Computed values

We ran rev-vdW-DF2 on Al(C2H5)F2(a) → AlF2(a) + C2H5(a), IrAl(110), Al/Ir termination (remark: the saddle has no imaginary mode on a rigid slab; an earlier saddle may be higher) and found that its Al-C distance in the transition state (breaking bond) is 2.83 Å, its net Bader charge on the adsorbate in the transition state is 0.29 e and its zero-point correction to the forward barrier is -0.02 eV.
We ran CCSD(T)//ωB97X-D3(BJ) on dissociative attachment of a free electron to an isolated HF molecule to form F⁻ and H (remark: not checked against measurements) and found that its thermochemical threshold energy at 0 K is 2.46 eV.
We ran LAK on r2SCAN geometries on a Zn atom (neighbours O at 1.96, 1.96, 2.02 and 2.06 Å; nearest metal Zn at 2.79 Å; 4.03 Å from the defect) at an O vacancy (charge +1; the missing O was bonded to 2 Ga and 1 Zn; nearest metals Zn at 1.8 Å, Ga at 1.9 Å, Ga at 2.3 Å, Zn at 2.8 Å and Ga at 3.4 Å) in amorphous Ga-Zn oxide (Ga:Zn = 1:2) (remark: a learned potential made the glass; it may ionize in a larger cell; this form is never the stable one in HSE06) and found that its net s spin on the atom (in its PAW sphere) is 0.004 electrons, its net p spin on the atom (in its PAW sphere) is 0.002 electrons and its net d spin on the atom (in its PAW sphere) is 0.003 electrons.
We ran r2SCAN on an In atom (with a share of the trapped electrons; neighbours O at 2.08, 2.13, 2.17 and 2.59 Å; nearest metal In at 2.89 Å; 1.43 Å from the defect) at an O vacancy holding one H (charge -1; as H on metal; the missing O was bonded to 3 In; nearest metals In at 1.4 Å, In at 1.9 Å, In at 2.3 Å, In at 3.1 Å and In at 3.8 Å) in amorphous-phase In2O3 (remark: such values missed their lab check, which had only other elements; a learned potential made the glass; metals trap two of the electrons, and in HSE06 such forms are almost never as stable as charge +1) and found that its quadrupole coupling C_Q of ¹¹⁵In is 245 MHz and its field-gradient asymmetry η is 0.68.
When the gas-phase reaction TiH4 + NH3 → TiH3(NH2) + H2 is calculated with transition-state theory on ωB97M(2)//PBE0-D3(BJ) (remark: not checked against measurements; the reactants first form a complex; the barrier from the reactants' complex may be much higher; at the collision or kT/h limit), the log10 of the rate per molecule in s⁻¹ under 100 Pa of the co-reactant (200 °C) is 7.0 and the log10 of the rate per molecule in s⁻¹ under 100 Pa of the co-reactant (300 °C) is 7.0.
We ran rev-vdW-DF2//r2SCAN+rVV10 on MoO2Br2 adsorbed on a full inhibitor layer of acetylacetone (enol) (bound by Hacac → C5H7O2* + ½ H2; 3.4 per nm²) on pristine (100) surface of TiN (1.78 nm² cell) (remark: not checked against measurements; its electronic state is in doubt; the adsorbed precursor is ionized, so this holds only at about one per cell) and found that its molecular adsorption energy (negative if bound) is -0.92 eV.
We ran r2SCAN+rVV10 on an Au-for-B substitution in hexagonal boron nitride (remark: the spin is unsure) and found that its local moment on the Au atom (charge -1, in its PAW sphere) is 0.20 μB.
When gas-phase SiCl(OH)2 fragmentation yielding SiCl(OH) and OH is calculated with PBE0-D3(BJ)//ωB97X-D3(BJ) (remark: not checked against measurements), the bond dissociation energy at 0 K is 3.47 eV.
We ran CCSD(T)//ωB97X-D3(BJ) on the gas-phase electron-impact dissociative ionization IrF(CO)2 + e⁻ → CO⁺ + IrF(CO) + 2e⁻ (remark: not checked against measurements; includes a large, rough spin-orbit shift) and found that its thermochemical threshold energy at 0 K is 16.56 eV.
When the gas-phase reaction Ni(PMe3)2 → Ni(PMe3) + PMe3 is calculated with a collision-limit estimate on ωB97M(2)//PBE0-D3(BJ) (remark: not checked against measurements; a ground state's spin is unsure), the log10 of an upper bound on the high-pressure rate constant in s⁻¹ (200 °C) is -6.0, the log10 of an upper bound on the high-pressure rate constant in s⁻¹ (300 °C) is -1.7 and the log10 of an upper bound on the high-pressure rate constant in s⁻¹ (400 °C) is 1.3.
We ran r2SCAN+rVV10 on a stack of MoSe2, WSe2 and WSe2 (bottom to top) in AbA CaC BcB stacking (sites lettered from the bottom, anions in capitals, strained to a common lattice) (remark: not checked against measurements) and found that its spacing between the facing atomic planes of layers 1 and 2 (from the bottom) is 3.262 Å and its spacing between the facing atomic planes of layers 2 and 3 (from the bottom) is 3.278 Å.
When the reaction O-H* + Hf(NMe2)4 → O-Hf(NMe2)3* + HNMe2 (Hf(NMe2)4 = tetrakis(dimethylamido)hafnium) at a full inhibitor layer of butyl(dimethylamino)dimethylsilane (bound by SiMe2(nBu)(NMe2) + H* → SiC6H15* + C2H7N; 2.1 per nm²), less one molecule per cell, on a-SiO2 slab with 4.1 surface OH per nm² (1.45 nm² cell) is calculated with optB88-vdW//r2SCAN+rVV10 (remark: not checked against measurements; one patch of a glass that a learned potential made; the slab has a lower form), the reaction energy (from the separated reactants to the adsorbed products) is -2.34 eV and the reaction energy (from the separated reactants to the separated products) is -1.84 eV.
We ran r2SCAN-D4/SMD//B3LYP-D4 with no outer waters on the aqueous-phase ligand exchange [Co(H2O)6]²⁺ + H2PO2⁻ → [Co(H2PO2)(H2O)5]⁺ + H2O (ligand, in any protonation state: hypophosphite) (remark: the same calculation in ωB97M-V/SMD missed its lab check; the method's mean absolute error on like measurements is 8.8 log units) and found that its log10 of the binding constant at 25 °C is 6.8.
We ran ωB97M-V without VV10//ωB97X-D3(BJ) on gaseous Hf(vinyl)Cl3 (name: trichloro(vinyl)hafnium) and found that its dipole moment is 1.61 D.
We ran r2SCAN+rVV10 on rev-vdW-DF2 geometries on an ordered monolayer of the carboxylic acid C7H6O2 (R-COOH → RCOO* + ½ H2, R = phenyl) on clean Cu(100) (4.51 molecules per nm², 2 per cell) (remark: this kind of calculation missed its lab check; such changes were mostly too negative) and found that its change in work function on coating is -1.45 eV.
We ran transition-state theory on optB88-vdW//r2SCAN+rVV10 on the reaction Ru(EtCp)(dmpd) → C14H19Ru* + H* (by C-H scission; Ru(EtCp)(dmpd) = (2,4-dimethylpentadienyl)(ethylcyclopentadienyl)ruthenium) at a full inhibitor layer of acetylacetone (enol) (bound by Hacac → C5H7O2* + ½ H2; 2.5 per nm²) on clean Ru(0001) (1.57 nm² cell, gas at 10 Pa) (remark: not checked against measurements; assumes that the H is carried off; the inhibitors move aside, over an unknown barrier; with estimated vibrations) and found that its log10 of the net rate per site in s⁻¹, ignoring competing reactions (150 °C) is -5.5, its log10 of the net rate per site in s⁻¹, ignoring competing reactions (250 °C) is -4.7 and its log10 of the net rate per site in s⁻¹, ignoring competing reactions (350 °C) is -4.0.
We ran LAK on r2SCAN geometries on a Ga atom (bonded to 4 O; 2.88 Å from the defect) at an O vacancy holding one H (charge +1; as H on metal; the missing O was bonded to 1 In, 1 Ga and 2 Zn; nearest metals Zn at 1.9 Å, In at 2.0 Å, Ga at 2.9 Å, Zn at 3.5 Å and Zn at 3.6 Å) in amorphous mixed oxide of indium, gallium and zinc in the atomic proportions 5:1:6 (remark: such values missed their lab check; a learned potential made the glass; includes a lasting rearrangement of the glass) and found that its quadrupole coupling C_Q of ⁷¹Ga is 22.5 MHz.
When a B interstitial in TaN (tantalum nitride) (space group No. 187) (most stable site, B taken from α-rhombohedral B) is calculated with r2SCAN+rVV10 on rescaled r2SCAN geometries (remark: not checked against measurements), the solution energy (without zero-point energy) is 5.59 eV.
We ran r2SCAN on Cl on O's site in amorphous In-Zn oxide (In:Zn = 5:1) (at an O site originally bonded to In at 2.10 Å, In at 2.11 Å, In at 2.15 Å) (remark: a learned potential made the glass; not checked against measurements; one site in one model; may include the glass's own relaxation; in a larger cell the conduction band may take its electrons; includes a lasting rearrangement of the glass) and found that its transition level below conduction band (+1/-1) is -1.77 eV.
When a C atom (bonded to 2 F, and to 2 Ir of the surface) of intact adsorbed CF2 on clean Ir(111) (coverage 0.98 per nm²) is calculated with r2SCAN ΔSCF on r2SCAN+rVV10 geometries (remark: not checked against measurements), the core-level C 1s binding-energy shift (relative to C bonded to 2 F in gaseous CF2, after adding the adsorbate-free surface's work function) is -5.52 eV, the initial-state part of the C 1s shift (relative to C bonded to 2 F in gaseous CF2, after adding the adsorbate-free surface's work function) is 0.18 eV and the final-state (screening) part of the C 1s shift (relative to C bonded to 2 F in gaseous CF2, after adding the adsorbate-free surface's work function) is -5.70 eV.
When a vacancy of Al in theta-Al2O3 (space group C2/m) (charge 0, spin 3/2, on the Al site with 4 O at a mean 1.77 Å, about C2 symmetry, nucleus: Al with 6 O at 1.86 to 2.03 Å, 4.35 Å from the atom with the most spin, mean of 2 alike) is calculated with HSE06 (remark: the ground state is unsure), the quadrupole coupling eQVzz/h of ²⁷Al is -5.17 MHz, the field-gradient asymmetry η is 0.46, the net spin on the atom (in its Voronoi cell) is -0.003 electrons, the net s spin on the atom (in its PAW sphere) is -0.001 electrons and the net p spin on the atom (in its PAW sphere) is -0.002 electrons.
When Si substituting for Al at the coincidence interface of NiAl(110) with bcc Ta(110) (one solute atom per 0.70 nm², matched at 2:3 surface cells, rotated by 0°, Ta strained by 0.1% and 0.1%) is calculated with RPBE (remark: the same calculation in r2SCAN missed its lab check; an idealized interface, with no sites tried inside the Ta; the conductor would break within itself first), the Rice-Wang change in the work of separation per solute atom (negative if embrittling) (solute on the Ta fracture surface) is 1.34 eV.
We ran transition-state theory on rev-vdW-DF2//r2SCAN+rVV10 on tricarbonyl(trimethylenemethane)ruthenium adsorbed on a full inhibitor layer of aniline (bound by aniline + OH* → C6H6N* + H2O; 2.7 per nm²), less one molecule per cell, on a-TiO2 slab with 4.1 surface OH per nm² (1.46 nm² cell, gas at 10 Pa) (remark: not checked against measurements; one patch of a glass that a learned potential made; with estimated vibrations) and found that its log10 of the equilibrium fractional coverage by the intact molecule, ignoring reactions (250 °C) is -8.3.
When the gas-phase dissociative electron attachment e⁻ + MoOCl(NEtMe) → MoCl(NEtMe)⁻ + O is calculated with PBE0-D3(BJ)//ωB97X-D3(BJ) (remark: not checked against measurements; a ground state's spin is unsure), the thermochemical threshold energy at 0 K is 5.26 eV.